DFT results

SrB2Se4 (I422, #97)
functional: derived from G0W0 from r²SCAN
theoretical minimum direct G0W0 band gap without excitonic effects: 3.41 eV

BaB2Se6 (Cmce)
functional: derived from G0W0 from r²SCAN
theoretical minimum direct G0W0 band gap without excitonic effects: 3.06 eV